Calculations on Ag₃P in Pmm2 with DFT-LDA yield a DOS within ~0.2 eV of EF of 0.305 states/eV per atom.
With PET-MAD-S 1.6 (machine-learned potential), we obtain for Br₂ClInNa₂ in P3m1 a K0 of 22 GPa.